[rev-vdW-DF2] dissociation of adsorbed AlH₂Br into adsorbed AlH₂ and Br on Mo(110) (remark: this method missed its lab check; only an estimate, as no saddle converged): ETS − EIS, with the adsorbed reactant as initial state = 0.15 eV, transition-state energy relative to the gas-phase reactant = -2.98 eV
[rev-vdW-DF2] CH₂C(O)CHC(CH₂)O(a) → CH₂C(CH)O(a) + CH₂CO(a) on the ruthenium (101̄5) surface (remark: this method missed its lab check): ETS − EIS, with the adsorbed reactant as initial state = 1.11 eV